Task: estimate the ωB97M-V/SMD//B3LYP-D4 result for aqueous W–N bond cleavage by H2O2 (O–O bond intact) in the WO2(OH)-NHWO2OH cluster model of an oxidized tungsten nitride surface (3 additional explicit H₂O, etchant at 1 mol L⁻¹, path starting with binding of the new group at the metal center) (remark: this method missed its lab check; the metal has fewer neighbors than in many solids, so may react far more easily than its film; the metal may hold too few waters; ωB97M-V's barriers on metals are below measured ones; forms with a further bridge, which can be much lower, were left out).
Answer: Gibbs energy barrier at 25 °C (largest rise from the reactants or any minimum reached first, even off the path) 31.2 kJ/mol and log10 of the Eyring rate per bond in s⁻¹ (25 °C, 1 mol/L of etchant) 7.3

Q: What does HISS give for N on the O site in monoclinic ZrO2 (3-coordinate O site, mean O–Zr bond length 2.09 Å, spin-only moments 0 μB (charge +3) and 1 μB (charge +2), charge +2 in a higher-lying local minimum) (remark: one charge is never the lowest (negative U); the spin is unsure; this method missed its lab check)?
A: The transition level above valence band (+3/+2) is 2.07 eV and the transition level below conduction band (+3/+2) is 4.07 eV.

Task: estimate the ωB97M-V//ωB97X-D3(BJ) result for the gas-phase ligand exchange Ni(CH2CHCH2)Cp + SiH2I2 → NiCpI + SiH2ICH2CHCH2 (remark: not checked against measurements).
Answer: reaction enthalpy at 298 K -28.3 kJ/mol, Gibbs energy of reaction at 100 °C and 1 bar -39.3 kJ/mol, Gibbs energy of reaction at 200 °C and 1 bar -41.4 kJ/mol, Gibbs energy of reaction at 300 °C and 1 bar -43.2 kJ/mol and Gibbs energy of reaction at 400 °C and 1 bar -44.9 kJ/mol

Task: estimate the RPBE on r2SCAN geometries result for Os on the Si site in TiSi2 (titanium silicide) (space group Fddd) (remark: not checked against measurements).
Answer: solution energy (against bulk Os and bulk Si) 1.48 eV